## lanthanum indium oxide (La4In2O) [No. 139]
r2SCAN meta-GGA results
stiffness coefficient c11: 109 GPa
stiffness coefficient c12: 38.8 GPa
stiffness coefficient c13: 35.8 GPa
stiffness coefficient c33: 75.5 GPa
stiffness coefficient c44: 18.9 GPa
stiffness coefficient c66: 39.3 GPa